{"compound": "hexagonal LaPt2Ag3", "space_group": "P6/mmm", "method": "BLYP", "ΔEf [eV atom⁻¹]": -0.5}
{"compound": "trigonal SbGa3N2As2", "space_group": "P3m1", "method": "MS-PBEl", "ΔEf [eV atom⁻¹]": 0.0}
{"compound": "NbRu3", "space_group": "I4/mmm", "method": "MS-B86bl", "remark": "doubtful: it includes the strain energy of another functional's geometry", "ΔEf [eV atom⁻¹]": -0.1}
{"compound": "trigonal CsLiCdS2", "space_group": "P3m1", "method": "WC", "ΔEf [eV atom⁻¹]": -1.1}
{"compound": "monoclinic ordered Mg0.25Cd0.25Zn0.5Te0.25S0.75", "space_group": "Cm", "method": "SevenNet-0+D3(BJ) (machine-learned potential)", "ΔEf [eV atom⁻¹]": -0.8}
{"compound": "orthorhombic ordered HgS0.75Se0.25", "space_group": "Pmn2_1", "method": "r2SCAN+D4", "ΔEf [eV atom⁻¹]": -0.3}
{"compound": "tetragonal ordered Hg0.6Zn0.4Te", "space_group": "I-4m2", "method": "DFT (r2SCAN)", "ΔEf [eV atom⁻¹]": -0.3}
{"compound": "tetragonal ZrSnO4", "space_group": "I-4m2", "method": "SevenNet-l3i5 (machine-learned potential)", "ΔEf [eV atom⁻¹]": -2.4}
{"compound": "hexagonal MgGa2", "space_group": "P6/mmm", "method": "LAK", "ΔEf [eV atom⁻¹]": 0.0, "measured": "MgGa2 (phase not stated): formation enthalpy -34.2 kJ/mol (referred to solid Mg and solid Ga)"}
{"compound": "triclinic K2SeSO8", "space_group": "P1", "method": "DFT (PBEsol)", "ΔEf [eV atom⁻¹]": -1.3}
{"compound": "tetragonal HgBe4S5", "space_group": "I-4m2", "method": "PET-MAD-S 1.6+D3(BJ) (machine-learned potential)", "ΔEf [eV atom⁻¹]": -1.0}
{"compound": "monoclinic Cs2BaZn2Se4", "space_group": "C2/m", "method": "AM05", "remark": "doubtful: it includes the strain energy of another functional's geometry", "ΔEf [eV atom⁻¹]": -1.2}
{"compound": "tetragonal ZrRuNiSi2", "space_group": "I-4m2", "method": "hybrid DFT (HSE06)", "ΔEf [eV atom⁻¹]": -0.9}
{"compound": "tetragonal MoTi5N6", "space_group": "P4/mmm", "method": "hybrid DFT (HSE06)", "ΔEf [eV atom⁻¹]": -1.5}
{"compound": "tetragonal Hf3ScTi4As4", "space_group": "I4mm", "method": "r2SCAN+SOC", "ΔEf [eV atom⁻¹]": -1.0}
{"compound": "tetragonal K5AgO2Po", "space_group": "P4/mmm", "method": "r2SCAN+D3(BJ)-ATM", "ΔEf [eV atom⁻¹]": -1.1}